Computed values

Compound	Case	Method	Remark	Spin-up RA product [fΩ m²]	AR_↓ [fΩ m²]
Mn at the Σ7 (111) twist grain boundary in fcc Cu	substitutional at Cu site, 0.86 solute atoms/nm²	LDA + Landauer transport	the same calculation in r2SCAN missed its lab check on pure metals' clean boundaries; the solute changed the boundary's structure; the functionals differ widely on the added resistance; what a magnetic solute adds depends strongly on the functional; may not be converged	0.223	0.301
Mn at the Σ7 (321) symmetric tilt boundary with a [-111] tilt axis in fcc rhodium	substitutional at Rh site, 3.7 solute atoms/nm²	PBEsol + Landauer transport	the same calculation in r2SCAN missed its lab check on pure metals' clean boundaries; what a magnetic solute adds depends strongly on the functional; may not be converged	1.12	1.35
Co on the Ni site at the Σ3 (112)[1-10] symmetric tilt grain boundary of CsCl-type NiAl	solute coverage 2.49 atoms/nm²	PBEsol + Landauer transport	the same calculation in r2SCAN missed its lab check on pure metals' clean boundaries; the solute hardly binds there; the solute's site lies off the boundary plane; what a magnetic solute adds depends strongly on the functional; the functionals differ on the solute's moment; may not be converged; its magnetic state is unsure	0.709	0.709
Co at the (11-21)[1-100] symmetric tilt grain boundary in hcp Ru	substitutional at Ru site, 1.19 solute atoms/nm²	r2SCAN + Landauer transport	this method missed its lab check on pure metals' clean boundaries; what a magnetic solute adds depends strongly on the functional; the functionals differ on the solute's moment; may not be converged	0.900	0.824